{"compound": "molybdenite (molybdenum disulfide)", "space_group": "P63/mmc", "expt.": "thermal conductivity = 50 W/(m K) (multilayer, approximate)", "method": "Boltzmann equation in r2SCAN+rVV10", "share of the lattice thermal conductivity that is tunnelling between modes at 300 K by the Boltzmann equation in r2SCAN [%]": 0.00, "ratio of the best direction's lattice thermal conductivity to the worst's at 300 K by the Boltzmann equation in r2SCAN": 22.94, "lattice thermal conductivity in its worst direction at 300 K by the Boltzmann equation in r2SCAN [W/(m K)]": 4.33, "mean width of the phonons, as a share of their frequency, at 300 K by the Boltzmann equation in r2SCAN [%]": 0.20, "mean lattice thermal conductivity in r2SCAN with dispersion forces at 300 K [W/(m K)]": 67.7}
{"compound": "Mg3Zn3Mn2Mo7ON14", "space_group": "P3m1", "method": "Boltzmann equation in r2SCAN", "share of the lattice thermal conductivity that is tunnelling between modes at 300 K by the Boltzmann equation in r2SCAN [%]": 1.93, "mean width of the phonons, as a share of their frequency, at 300 K by the Boltzmann equation in r2SCAN [%]": 1.07}
{"compound": "BeO", "space_group": "P42/mnm", "expt.": "BeO (P63mc): thermal conductivity = 272 W/(m K) (300 K, 99.5% BeO)", "method": "Boltzmann equation in r2SCAN", "share of the lattice thermal conductivity that is tunnelling between modes at 300 K by the Boltzmann equation in r2SCAN [%]": 0.21, "ratio of the best direction's lattice thermal conductivity to the worst's at 300 K by the Boltzmann equation in r2SCAN": 1.88, "lattice thermal conductivity in its worst direction at 300 K by the Boltzmann equation in r2SCAN [W/(m K)]": 159.73, "mean width of the phonons, as a share of their frequency, at 300 K by the Boltzmann equation in r2SCAN [%]": 0.28, "mean lattice thermal conductivity in r2SCAN at 300 K [W/(m K)]": 206.0}
{"compound": "ScSbO4", "space_group": "P21212", "method": "Boltzmann equation in r2SCAN", "share of the lattice thermal conductivity that is tunnelling between modes at 300 K by the Boltzmann equation in r2SCAN [%]": 1.61, "ratio of the best direction's lattice thermal conductivity to the worst's at 300 K by the Boltzmann equation in r2SCAN": 1.58, "lattice thermal conductivity in its worst direction at 300 K by the Boltzmann equation in r2SCAN [W/(m K)]": 12.81, "mean width of the phonons, as a share of their frequency, at 300 K by the Boltzmann equation in r2SCAN [%]": 0.91, "mean lattice thermal conductivity in r2SCAN at 300 K [W/(m K)]": 16.6}
{"compound": "magnesium orthosilicate (Mg2SiO4)", "space_group": "P-3m1", "expt.": "Mg2SiO4 (forsterite, Pnma): thermal conductivity = 3 W/(m K) (ceramic, approximate typical value)", "method": "Boltzmann equation in r2SCAN", "share of the lattice thermal conductivity that is tunnelling between modes at 300 K by the Boltzmann equation in r2SCAN [%]": 4.66, "ratio of the best direction's lattice thermal conductivity to the worst's at 300 K by the Boltzmann equation in r2SCAN": 2.34, "lattice thermal conductivity in its worst direction at 300 K by the Boltzmann equation in r2SCAN [W/(m K)]": 6.38, "mean width of the phonons, as a share of their frequency, at 300 K by the Boltzmann equation in r2SCAN [%]": 1.32, "mean lattice thermal conductivity at 300 K by the Boltzmann equation in r2SCAN [W/(m K)]": 9.23}
{"compound": "SrZrTeO6", "space_group": "P312", "method": "Boltzmann equation in r2SCAN", "share of the lattice thermal conductivity that is tunnelling between modes at 300 K by the Boltzmann equation in r2SCAN [%]": 2.97, "ratio of the best direction's lattice thermal conductivity to the worst's at 300 K by the Boltzmann equation in r2SCAN": 1.77, "lattice thermal conductivity in its worst direction at 300 K by the Boltzmann equation in r2SCAN [W/(m K)]": 3.41, "mean width of the phonons, as a share of their frequency, at 300 K by the Boltzmann equation in r2SCAN [%]": 1.47, "mean lattice thermal conductivity in r2SCAN at 300 K [W/(m K)]": 5.2}
{"compound": "γ-indium(III) selenide", "space_group": "P61", "expt.": "In2Se3 (α): thermal conductivity = 1.05 W/(m K) (300 K)", "method": "Boltzmann equation in r2SCAN+rVV10", "share of the lattice thermal conductivity that is tunnelling between modes at 300 K by the Boltzmann equation in r2SCAN [%]": 12.14, "ratio of the best direction's lattice thermal conductivity to the worst's at 300 K by the Boltzmann equation in r2SCAN": 1.03, "lattice thermal conductivity in its worst direction at 300 K by the Boltzmann equation in r2SCAN [W/(m K)]": 1.24, "mean width of the phonons, as a share of their frequency, at 300 K by the Boltzmann equation in r2SCAN [%]": 2.99, "mean lattice thermal conductivity at 300 K by the Boltzmann equation in r2SCAN [W/(m K)]": 1.27, "mean lattice thermal conductivity in r2SCAN with dispersion forces at 300 K in grains of 20 nm [W/(m K)]": 0.470}
{"compound": "LaCo4Sn3Sb9", "space_group": "R3", "method": "Boltzmann equation in r2SCAN+rVV10", "share of the lattice thermal conductivity that is tunnelling between modes at 300 K by the Boltzmann equation in r2SCAN [%]": 4.28, "ratio of the best direction's lattice thermal conductivity to the worst's at 300 K by the Boltzmann equation in r2SCAN": 1.08, "lattice thermal conductivity in its worst direction at 300 K by the Boltzmann equation in r2SCAN [W/(m K)]": 4.14, "mean width of the phonons, as a share of their frequency, at 300 K by the Boltzmann equation in r2SCAN [%]": 0.73, "mean lattice thermal conductivity at 300 K by the Boltzmann equation in r2SCAN [W/(m K)]": 4.25}
{"compound": "SmMnSbO", "space_group": "P4/nmm", "method": "Boltzmann equation in r2SCAN", "share of the lattice thermal conductivity that is tunnelling between modes at 300 K by the Boltzmann equation in r2SCAN [%]": 1.51, "mean width of the phonons, as a share of their frequency, in r2SCAN at 300 K [%]": 1.2}
{"compound": "ThNiSn", "space_group": "Pnma", "method": "Boltzmann equation in r2SCAN", "share of the lattice thermal conductivity that is tunnelling between modes at 300 K by the Boltzmann equation in r2SCAN [%]": 13.45, "mean width of the phonons, as a share of their frequency, at 300 K by the Boltzmann equation in r2SCAN [%]": 4.64}
{"compound": "Ga2SbP", "space_group": "I-42d", "method": "Boltzmann equation in r2SCAN", "share of the lattice thermal conductivity that is tunnelling between modes at 300 K by the Boltzmann equation in r2SCAN [%]": 0.50, "ratio of the best direction's lattice thermal conductivity to the worst's at 300 K by the Boltzmann equation in r2SCAN": 1.12, "lattice thermal conductivity in its worst direction at 300 K by the Boltzmann equation in r2SCAN [W/(m K)]": 25.44, "mean width of the phonons, as a share of their frequency, in r2SCAN at 300 K [%]": 0.5, "mean lattice thermal conductivity at 300 K by the Boltzmann equation in r2SCAN [W/(m K)]": 27.52}
{"compound": "TlCuHfS3", "space_group": "Pnma", "method": "Boltzmann equation in r2SCAN", "share of the lattice thermal conductivity that is tunnelling between modes at 300 K by the Boltzmann equation in r2SCAN [%]": 13.00, "ratio of the best direction's lattice thermal conductivity to the worst's at 300 K by the Boltzmann equation in r2SCAN": 2.57, "lattice thermal conductivity in its worst direction at 300 K by the Boltzmann equation in r2SCAN [W/(m K)]": 0.69, "mean width of the phonons, as a share of their frequency, at 300 K by the Boltzmann equation in r2SCAN [%]": 4.00, "mean lattice thermal conductivity at 300 K by the Boltzmann equation in r2SCAN [W/(m K)]": 1.13}
{"compound": "Pt6AsS11", "space_group": "P2/m", "method": "Boltzmann equation in r2SCAN", "share of the lattice thermal conductivity that is tunnelling between modes at 300 K by the Boltzmann equation in r2SCAN [%]": 0.93, "mean width of the phonons, as a share of their frequency, in r2SCAN at 300 K [%]": 0.3}
{"compound": "HfSnO4", "space_group": "P21/c", "method": "Boltzmann equation in r2SCAN", "share of the lattice thermal conductivity that is tunnelling between modes at 300 K by the Boltzmann equation in r2SCAN [%]": 3.82, "ratio of the best direction's lattice thermal conductivity to the worst's at 300 K by the Boltzmann equation in r2SCAN": 1.32, "lattice thermal conductivity in its worst direction at 300 K by the Boltzmann equation in r2SCAN [W/(m K)]": 9.37, "mean width of the phonons, as a share of their frequency, at 300 K by the Boltzmann equation in r2SCAN [%]": 1.09, "mean lattice thermal conductivity in r2SCAN at 300 K [W/(m K)]": 11.0}
{"compound": "Be2Si2AsP3", "space_group": "C2", "method": "Boltzmann equation in r2SCAN", "share of the lattice thermal conductivity that is tunnelling between modes at 300 K by the Boltzmann equation in r2SCAN [%]": 0.06, "ratio of the best direction's lattice thermal conductivity to the worst's at 300 K by the Boltzmann equation in r2SCAN": 1.07, "lattice thermal conductivity in its worst direction at 300 K by the Boltzmann equation in r2SCAN [W/(m K)]": 80.34, "mean width of the phonons, as a share of their frequency, at 300 K by the Boltzmann equation in r2SCAN [%]": 0.24, "mean lattice thermal conductivity at 300 K by the Boltzmann equation in r2SCAN [W/(m K)]": 82.34, "mean lattice thermal conductivity in r2SCAN at 300 K in grains of 20 nm [W/(m K)]": 7.9}
{"compound": "zinc tin nitride (ZnSnN2)", "space_group": "Pmc21", "method": "Boltzmann equation in r2SCAN+rVV10", "share of the lattice thermal conductivity that is tunnelling between modes at 300 K by the Boltzmann equation in r2SCAN [%]": 0.16, "ratio of the best direction's lattice thermal conductivity to the worst's at 300 K by the Boltzmann equation in r2SCAN": 1.32, "lattice thermal conductivity in its worst direction at 300 K by the Boltzmann equation in r2SCAN [W/(m K)]": 49.03, "mean width of the phonons, as a share of their frequency, at 300 K by the Boltzmann equation in r2SCAN [%]": 0.37, "mean lattice thermal conductivity in r2SCAN with dispersion forces at 300 K [W/(m K)]": 56.2}